Q: What does PBE+D3(BJ) give for a phosphorus-on-sulfur substitution (next to 3 Ta) in TaMoS2Se2 (P3m1) (on 1 of 8 sublattice sites)?
A: The lattice parameter a is 3.292 Å, the c lattice constant is 12.28 Å, the average of the 3 shortest interatomic distances from the doping site is 2.444 Å and the volumetric strain based on volume per atom is -0.117 %.

Task: estimate the r2SCAN result for MnZn4Se5 (R3m).
Answer: lattice parameter a 4.034 Å, c lattice constant 49.60 Å, crystallographic density D_x 5.071 g/cm³, mean NN distance 2.461 Å and separation of the closest pair of atoms 2.451 Å
As measured, Zn0.8Mn0.2Se (alloy, wurtzite, P63mc) has a density of 5.0685 g/cm³ (X-ray density, X-ray diffraction).

Task: estimate the PBE result for a sheet of PbSnO2.
Answer: lattice parameter a 3.941 Å, mean NN distance 2.291 Å, out-of-plane distance between the outermost atoms 2.388 Å and average distance between Pb and its 4 nearest neighbours 2.331 Å

Task: estimate the PBEsol result for Mg2Ir5NiB2 (P4/mbm).
Answer: lattice parameter a 9.289 Å, c lattice constant 2.894 Å, crystallographic density D_x 14.50 g/cm³, mean NN distance 2.276 Å and average distance between Ni and its 8 nearest neighbours 2.532 Å

Task: estimate the PBE result for InGa2Al2Sb5 (Cm).
Answer: lattice parameter a 7.724 Å, unit-cell edge length b 4.460 Å and c lattice constant 18.39 Å

Task: estimate the r²SCAN+D3(BJ) result for Zn substituting for Al (site 5 of 8) in Al8Se5S3 (P3m1) (1 in 24).
Answer: lattice parameter a 3.688 Å, c lattice constant 31.96 Å, average of the 4 shortest interatomic distances from the doping site 2.440 Å and volumetric strain based on volume per atom -0.705 %

Task: estimate the PBE result for ZrB2 (Cmmm).
Answer: lattice parameter a 3.167 Å, unit-cell edge length b 5.488 Å, crystallographic density D_x 6.099 g/cm³, mean NN distance 2.067 Å and average distance between Zr and its 12 nearest neighbours 2.544 Å
Experimentally, ZrB2 (P6/mmm) has a density of 6.09 g/cm³ (X-ray density).

Q: What does r2SCAN give for a tungsten-on-tantalum substitution (site 1 of 2) in Ta2NbP3 (C2) (on 1 of 10 sublattice sites)?
A: The lattice parameter a is 3.317 Å, the unit-cell edge length b is 17.23 Å, the c lattice constant is 3.308 Å, the average of the 6 shortest interatomic distances from the doping site is 2.502 Å and the volumetric strain based on volume per atom is -0.687 %.